crystal, symmetry, theory, result
BaAgSnTe3, P21/m, r2SCAN+rVV10, average Ag Bader charge 0.05 e; average Ba Bader charge 1.38 e; average Sn Bader charge 0.83 e; average Te Bader charge -0.75 e
La2AgIn2, C2/m, r2SCAN, average La Bader charge 1.37 e; average Ag Bader charge -0.88 e; average In Bader charge -0.93 e
MgAu5Al, P4/mmm, r2SCAN, average Mg Bader charge 1.65 e; average Au Bader charge -0.75 e; average Al Bader charge 2.11 e
Ni4RhCu3, P2/c, r2SCAN, average Ni Bader charge 0.04 e; average Rh Bader charge -0.37 e; average Cu Bader charge 0.07 e
CoRh9Pt2, P4/mmm, r2SCAN, average Co Bader charge 0.51 e; average Rh Bader charge 0.01 e; average Pt Bader charge -0.31 e
Hf2NbAl, P4/mmm, r2SCAN, average Hf Bader charge 0.68 e; average Nb Bader charge -0.55 e; average Al Bader charge -0.81 e
Sr3Pt2Si2, Immm, r2SCAN, average Sr Bader charge 1.36 e; average Pt Bader charge -2.10 e; average Si Bader charge 0.06 e
TlBiGeS3, P21/m, r2SCAN+rVV10, average Tl Bader charge 0.63 e; average Bi Bader charge 1.37 e; average Ge Bader charge 0.74 e; average S Bader charge -0.91 e
Fe3Ni13, P-6m2, r2SCAN, average Fe Bader charge 0.52 e; average Ni Bader charge -0.12 e
LaPd8Al4, I4/mmm, r2SCAN, average La Bader charge 1.62 e; average Pd Bader charge -1.04 e; average Al Bader charge 1.67 e
Ca2B2O5, P21/c, r2SCAN, average Ca Bader charge 1.63 e; average B Bader charge 2.41 e; average O Bader charge -1.62 e
Pt9Ag3B5, P-62m, r2SCAN, average Pt Bader charge -0.28 e; average Ag Bader charge 0.29 e; average B Bader charge 0.33 e
Cu6CoO8, Fm-3m, r2SCAN+U, average Cu Bader charge 1.14 e; average Co Bader charge 1.45 e; average O Bader charge -1.04 e
Os2OCl8, C2/m, r2SCAN+rVV10, average Os Bader charge 1.83 e; average O Bader charge -0.82 e; average Cl Bader charge -0.35 e
Sr2FeGeO6, Fm-3m, r2SCAN+U, average Sr Bader charge 1.63 e; average Fe Bader charge 1.98 e; average Ge Bader charge 2.52 e; average O Bader charge -1.29 e
Ti2RhIr5, Amm2, r2SCAN, average Ti Bader charge 1.62 e; average Rh Bader charge -0.32 e; average Ir Bader charge -0.58 e
AlNb(PO4)2(SO4), Cc, r2SCAN, average Al Bader charge 2.64 e; average Nb Bader charge 3.00 e; average P Bader charge 3.92 e; average S Bader charge 4.18 e; average O Bader charge -1.47 e
Y2Ga8Al, P4/mmm, r2SCAN, average Y Bader charge 1.52 e; average Ga Bader charge -0.57 e; average Al Bader charge 1.51 e
NaCuZrTe2S, C2/m, r2SCAN, average Na Bader charge 0.88 e; average Cu Bader charge 0.20 e; average Zr Bader charge 1.90 e; average Te Bader charge -0.87 e; average S Bader charge -1.24 e
C7H8BrNO2S, P21/c, r2SCAN+rVV10, average C Bader charge 0.00 e; average H Bader charge 0.14 e; average O Bader charge -1.40 e; average N Bader charge -1.41 e; average S Bader charge 3.13 e; average Br Bader charge -0.09 e
ordered Hg0.5Zn0.5NiF4, Cmmm, r2SCAN+U, average Hg Bader charge 1.36 e; average Zn Bader charge 1.54 e; average Ni Bader charge 1.51 e; average F Bader charge -0.74 e
LiAg3Br4, I-42m, r2SCAN+rVV10, average Li Bader charge 0.89 e; average Ag Bader charge 0.49 e; average Br Bader charge -0.59 e
Ca4Mg, C2/m, r2SCAN, average Ca Bader charge 0.84 e; average Mg Bader charge -3.37 e
LuB12H12, C2/c, r2SCAN, average Lu Bader charge 1.66 e; average B Bader charge 0.49 e; average H Bader charge -0.63 e